{"formula": "adsorbate-free Cu(111) surface", "case": "ordered monolayer of the sulfonic acid C18H38O3S (R-SO3H → RSO3* + ½ H2, R = octadecyl), surface density 3.64 molecules per nm², 1 in each cell", "xc": "BEEF-vdW on rev-vdW-DF2 geometries", "remark": "not checked against measurements", "per-molecule reaction energy ΔEr (from the uncoated surface and gaseous reactant, ΔEr < 0 favorable) [eV]": -1.59, "bare-surface work function Φ0 [eV]": 4.98}
{"formula": "the reaction C2H4* → 2 CH2* on Ir(111)", "xc": "rev-vdW-DF2", "remark": "not checked against measurements", "ΔEr (each adsorbed species calculated separately) [eV]": 0.34}
{"formula": "InAs", "case": "In-site Ga (Ga_In), uncharged", "xc": "DFT-PBEsol", "remark": "the host's gap nearly or wholly closes in this functional", "Ga self-force constant (same in all directions) [eV/Å²]": 7.6}
{"formula": "the aqueous cleavage of the Ti-O bond of Ti(OH)3-OTi(OH)3 (a cluster model of TiO2) by F⁻", "case": "3 further explicit waters, etchant at 1 mol/L, a path on which the metal first binds the new group", "xc": "LC-ωPBE-D3(BJ)/SMD//B3LYP-D4", "remark": "this method missed its lab check; includes the metal's uptake of water; the metal may hold too few waters; forms with a further bridge, which can be much lower, were left out", "relative Gibbs energy of the pre-reactive complex (25 °C, separated reactants as zero) [kJ/mol]": 13.5, "free energy of the Ti–F bond-forming transition state TS1 relative to the isolated reactants at 25 °C [kJ/mol]": 28.4, "relative Gibbs energy ΔG of the intermediate (bond uncleaved, incoming non-water group bound to the metal, 25 °C, separated reactants as zero) [kJ/mol]": -7.9, "G_rel(TS2) at 25 °C (Ti–O bond rupture, isolated reactants = 0) [kJ/mol]": 33.7, "Gibbs free energy of the product complex relative to the separated reactants at 25 °C [kJ/mol]": 19.3}
{"formula": "gas-phase dissociative ionization e⁻ + SiH3(OiPr) → SiH3⁺ + OiPr + 2 e⁻", "xc": "B2GP-PLYP-D3(BJ)//ωB97X-D3(BJ)", "remark": "not checked against measurements", "minimum energy thermochemically required for the reaction at 0 K [eV]": 12.78}
{"formula": "free pair of neutral calcium and titanium atoms", "case": "head-on approach along the lowest potential curve found, at the stated c.m. energy", "xc": "scalar-relativistic Hartree-Fock", "remark": "not checked against measurements", "apsis of the collision at 3000 eV [angstrom]": 0.3209}
{"formula": "silicon (100) surface in the 2×1 reconstruction with one chlorine atom bonded to each dimer atom", "case": "Hf atom (in C11H13Hf; bonded to 11 C, and to Cl of the surface) of reacted HfCp2Me2 (split into C11H13ClHf (with Cl from the slab, with no bond to the surface) and CH3 (on Si)), θ = 0.85 nm⁻²", "xc": "PBEsol ΔSCF on r²SCAN+rVV10 geometries", "remark": "not checked against measurements; other products may be lower; less sure for a transition metal in a compound", "core-level Hf 4f7/2 binding-energy shift (relative to Hf bonded to 12 C in gaseous HfCp2Me2) [eV]": -0.08}
{"formula": "clean (110) surface of RuAl", "case": "surface Ru atom (bonded to H, 6 Al and 4 Ru, and to Si of the adsorbate; 0.1 Å above the adsorbate-free surface's top heavy atom; one of 2 alike) beside reacted SiH3(NMe2) (split into C2H7NSi (on Al and Ru) and 2 × H (on Ru)), θ = 1.00 nm⁻²", "xc": "r²SCAN ΔSCF on r²SCAN+rVV10 geometries", "remark": "its lab check passed, but had no case like this; its calibration, in a metal, may not carry over; other products may be lower", "Fermi-referenced Ru 3d5/2 XPS binding energy calibrated to a single measured peak [eV]": 278.94}
{"formula": "amorphous InGaZnO_x (In/Ga/Zn molar ratio 10/1/1)", "case": "In atom (bonded to 6 O; to 5 O without the defect; 2.72 Å from the defect) at interstitial H (charge +1; as a hydroxyl; nearest metals Zn at 2.2 Å, In at 2.5 Å, In at 2.6 Å, In at 2.7 Å and In at 2.9 Å)", "xc": "HSE06 on r²SCAN geometries", "remark": "such values missed their lab check, which had only other elements; a learned potential made the glass", "¹¹⁵In quadrupolar coupling constant C_Q [MHz]": -163}
{"formula": "gas-phase reaction Ru(C2H5)Cp(CO)2 → RuHCp(CO)2 + C2H4", "xc": "ωB97M(2)//PBE0-D3(BJ)", "remark": "the same calculation in ωB97M-V missed its lab check on main-group barriers; a bond opens before this saddle, over an unknown barrier", "ΔH‡(298 K), single step [kJ/mol]": 202.2}
{"formula": "Al3Sc (L12, Cu3Au structure type), Σ5 (210)[001] symmetric tilt GB, Ti on Al site", "case": "1 solute atom per 1.12 nm²", "xc": "RPBE", "remark": "not checked against measurements", "Rice-Wang embrittlement energy per solute atom, signed negative for embrittlers and positive for cohesion enhancers, solute at its lowest-energy site on either fracture surface [eV]": 0.26}
{"formula": "Co segregant at the N-terminated Rh(111)/TiN(111) coincidence interface", "case": "solute at the most compressed of the Rh sites, 1.00 nm² of interface per solute, matching 16:13 surface unit cells, rotated 13.9°, TiN at -0.4% and -0.4% strain", "xc": "DFT (r2SCAN)", "remark": "not checked against measurements; an idealized interface, with no sites tried inside the TiN", "energy change on moving the solute from a substitutional site in bulk Rh to the segregation site [eV]": -0.42}